Calculated properties

## cubic AlSb, point defect B<sub>Sb</sub>, q = -2
DFT-HSE06 results
boron–aluminum distance for the 4 closest aluminum neighbors: 2.13 Å
harmonic boron–aluminum stretch constant for the 4 closest aluminum atoms: 6.6 eV/Å²